DFT results

[mBEEF] α-quartz GeO2 (P3121): computed smallest direct gap = 4.288 eV; vs experimental value: band gap = 6.6 eV (hexagonal, quartz type)
[DFT (LDA)] AlBN2 (P-4m2), +1.5% biaxial strain in the (110) plane, other dimensions held: computed smallest direct gap = 2.996 eV
[GW (G0W0@r2SCAN)] Mg4GeSn (R-3m): computed smallest direct gap = 1.029 eV
[SCAN] SrZrO₃ (strontium zirconate) (R3c): computed smallest direct gap = 4.336 eV
[r2SCAN0] Sb4Se4BrCl3 (P3m1), -2.4% uniaxial strain along [1-100]: computed smallest direct gap = 2.272 eV
[DFT-HSE06] Li₇TaO₆ (R3), (112̄0) biaxial strain, ε∥ = -2.25%, ε⊥ = 0: computed smallest direct gap = 6.428 eV
[DFT-PBEsol] Sr₃Sc₂O₅Se (P4/mmm): computed smallest direct gap = 3.130 eV
[r2SCAN+D3(BJ)] SnZr₂S₂Se₄ (C2), cell parameters taken from SnPt₂S₂Se₄ (remark: doubtful: the gap is so narrow that the bands may be crossed or inverted): computed smallest direct gap = 0.287 eV
[DFT-PBEsol] Ba₂SnO₄ (barium orthostannate) (Pbam): computed smallest direct gap = 2.483 eV
[DD-r2SCANH] Zn₂STe (R3m), [0001]–[11̄00] shear strain: +1.8%: computed smallest direct gap = 1.563 eV
[rVV10] TeP₂O₆F₂ (P3̄), (0001) in-plane biaxial strain of -1%: computed smallest direct gap = 3.732 eV
[revTPSS] SnSbO2I (I4mm): computed smallest direct gap = 1.680 eV
[mBEEF] RbScCdF₆ (P312): computed smallest direct gap = 5.870 eV
[DFT-PBEsol] AgAl₃P₂Se₂ (P4̄m2): computed smallest direct gap = 1.242 eV
[DFT-HSE06] CaPb₄Se₃S₂ (Cm): computed smallest direct gap = 1.520 eV
[GW (G0W0@HSE06)] In₂GaP₂Sb (I4̄m2): computed smallest direct gap = 0.934 eV